First-principles data

At the HSE06 level, wurtzite AlN with Hf on 6.25% of the cation sites and compensating vacancies on 2.08% of the cation sites (stress-free, one quasi-random Al44Hf3N48 cell) (remark: the same calculation in r2SCAN+rVV10 missed its lab check) shows an ε∞,⊥ of 4.30 and an ε∞ parallel to c of 4.48.
According to r2SCAN+rVV10, the reaction Ru(tmm)(CO)3 → Ru(tmm)(CO)2* + CO (Ru(tmm)(CO)3 = tricarbonyl(trimethylenemethane)ruthenium) at a full inhibitor layer of tris(dimethylamino)(methyl)silane (bound by SiMe(NMe2)3 + H* → SiC5H15N2* + C2H7N; 1.4 per nm²) on a-SiO2 (4.1 OH/nm²) (A = 1.45 nm² per cell) (remark: one patch of a glass that a learned potential made; the slab has a lower form) has a Bader charge on the reacting O atom in the transition state of -1.67 e, a Bader charge on the reacting Ru atom in the transition state of 0.84 e and a Bader charge on the reacting C atom in the transition state of 1.17 e.
At the r2SCAN ΔSCF on r2SCAN+rVV10 geometries level, a C atom (bonded to H and 2 C, and to 2 Mo of the surface) of intact adsorbed hexafluoroacetylacetone (enol) on uncovered (110) face of molybdenum (θ = 0.89 nm⁻²) (remark: not checked against measurements) shows a core-level C 1s binding-energy shift (relative to C bonded to H and 2 C in gaseous Hhfac, after adding the adsorbate-free surface's work function) of -2.67 eV, an initial-state part of the C 1s shift (relative to C bonded to H and 2 C in gaseous Hhfac, after adding the adsorbate-free surface's work function) of 0.42 eV and a final-state (screening) part of the C 1s shift (relative to C bonded to H and 2 C in gaseous Hhfac, after adding the adsorbate-free surface's work function) of -3.09 eV.
According to HISS, vacant O site near the boundary between non-crystalline Al2O3 and non-crystalline InGa3Zn2O8 (0.3 Å from interface 1 in a-InGa3Zn2O8, coordinated by 1 Al, 1 Ga and 1 Zn) (remark: one site in one model; a metastable level in HSE06; not converged with the cell's size; the same calculation in HSE06 missed its lab check) has a defect level (+1/0) above EV of a-InGa3Zn2O8 of 2.69 eV.
According to r2SCAN-D4//ωB97X-D3(BJ), gaseous Ni(NH2NH)Cl (remark: a ground state's spin is unsure) has a singlet energy relative to the triplet of -6.2 kJ/mol.
At the PBEsol ΔSCF on r2SCAN+rVV10 geometries level, a surface Ga atom (bonded to H and 3 O; 1.0 Å below the adsorbate-free surface's top heavy atom) beside reacted SiH(NMe2)3 (split into C6H18N3Si (on O) and H (on Ga)) on amorphous InGaZnO4 with 6.9 OH per nm² (coverage 0.86 per nm²) (remark: its lab check passed, but had no case like this; one small patch, and a learned potential made the glass; the surface is metastable, as it has a lower form; other products may be lower) shows a binding energy offset of the gallium 2p3/2 photoemission peak from the substrate's own peak of 0.27 eV.
At the PBE0-D3(BJ)//ωB97X-D3(BJ) level, the gas-phase dissociative ionization e⁻ + GaMe2(Me-amd) → GaMe2 + Me-amd⁺ (rearranged) + 2 e⁻ (Me-amd: N,N'-dimethylacetamidinato) (remark: not checked against measurements) shows a thermodynamic energy threshold E_thr at 0 K of 12.23 eV.
At the LAK ΔSCF on r2SCAN geometries level, an In atom (neighbours O at 2.07, 2.10, 2.14, 2.22 and 2.29 Å; nearest metal Ga at 3.03 Å) in In-Ga-O in the amorphous phase (In:Ga at. ratio 3:1) (defect-free, melt-quenched sample 2) (remark: not checked against measurements; a learned potential made the glass) shows an In 3d core-level binding energy shift relative to the In average in the defect-free film of -0.12 eV.
At the HSE06 on r2SCAN+rVV10 geometries level, antipolar orthorhombic Pbca Hf0.5Zr0.5O2 with an yttrium cation fraction of 6.25% and a compensating oxygen-vacancy concentration of 1.56% of O sites (on a (001) polar-phase template at +1% epitaxial strain, in its own energetically favored orientation, one Hf15Zr15Y2O63 quasirandom configuration) (remark: not checked against measurements) shows a HOMO offset relative to the polar Pca2_1 film, with levels aligned at the anions of -0.10 eV and a CBM relative to the polar Pca21 film's CBM, anion-aligned of 0.08 eV.
According to RPBE + transition-state theory with r2SCAN vibrations, Ni on Si's site paired with one Si vacancy in Ni2Si (Pnma) (remark: the same calculation in r2SCAN missed its lab check on diffusion in compounds; a lower path may exist) has a log10 Dd ∥ c (defect diffusivity in cm²/s, T = 300 °C) of -19.5.
According to rev-vdW-DF2, SiBr2I2 on Si-terminated h-MoSi2(10-11) (remark: this method missed its lab check) has an adsorption energy (negative values indicate binding) of -0.68 eV and a formation energy referenced to gas-phase HBr, SiH4, HI and H2 of -3.50 eV.
According to r2SCAN, C on Si's site next to Mg on Si's site in 4H-SiC (P63mc) (4H polytype, charge 0, C1 but nearly Cs symmetry, local vibrational mode: the highest of 4, mainly a stretch of C-C) (remark: the ground state's spin is unsure) has a ¹²C→¹³C isotope shift of the harmonic frequency for the defect's C atom of -25.2 cm-1 and a change in harmonic wavenumber when one carbon-12 atom 1.42 Å from the defect's carbon is replaced by carbon-13 of -19.9 cm-1.
At the r2SCAN ΔSCF on r2SCAN+rVV10 geometries level, a surface N atom (bonded to 2 H and Si, and to Hf of the adsorbate; 0.1 Å above the adsorbate-free surface's top heavy atom) beside intact adsorbed HfF4 on Si3N4 (amorphous, 4.3 NH2 + 4.3 NH per nm²) (θ = 0.86 nm⁻²) (remark: its lab check passed, but had no case like this; one small patch, and a learned potential made the glass; the surface is metastable, as it has a lower form) shows an EB(N 1s) (adsorbate-free surface E_vac = 0, calibrated to one experimental line) of 403.50 eV, a binding energy offset of the nitrogen 1s photoemission peak from the substrate's own peak of 2.48 eV, a N 1s core-level shift excluding final-state screening, relative to the same line of the substrate of 1.62 eV and a final-state (screening) contribution to the N 1s binding energy shift from the substrate line of 0.86 eV.
At the r2SCAN level, slip by 1/2[1-10] on (111) in cubic silver (Fm-3m, cubic) (remark: not checked against measurements) shows a γ_usf with in-plane atomic positions held fixed and relaxation along the plane normal of 308 mJ/m², a fraction of the full slip at which the generalized stacking fault energy peaks, relaxed only along the normal of 0.5 and a peak restoring shear stress from the GSFE curve, normal-only relaxation of 3.43 GPa.
According to rev-vdW-DF2, the surface reaction O3(ads) → O2(ads) + O(ads) on Cp-covered Ru(0001) (1.9 Cp nm⁻²) (in-plane cell area 1.59 nm²) (remark: this method missed its lab check on clean surfaces' barriers; an adsorbed state may be short-lived; no saddle, as the path falls straight to the products; a reactant or product has no intact minimum) has a proposed-path E_max relative to infinitely separated product adsorbates of 2.95 eV.
According to PBEsol, randomly placed Cl atoms on N sites in tetragonal ditungsten nitride (I41/amd, tetragonal) (19% of N sites, equivalent to 6.2 per 100 total lattice sites) (remark: the lattice partly rebuilt itself on relaxing; a cell changed shape, which a film might not allow; not fully relaxed) has a DOS at EF of 0.50 states/(eV atom).